2H-MoS₂ (P6₃/mmc, no. 194), rhenium–nitrogen complex (Re_Mo–N_S), 2H polytype, at the measured lattice, charge 0, Cs symmetry by RPBE → nitrogen–rhenium bond distance in the defect center 2.022 Å